Computed values

compound; symmetry; case; method; ⟨dNN⟩ [Å]; slab thickness d between the centres of the outermost atoms [Å]; minimum nearest-neighbour distance [Å]
tetragonal Ta3Mo3C4; P4mm, no. 99; (110) surface plane, 8.8 Å thick film; r2SCAN; 2.091; 6.881; 1.987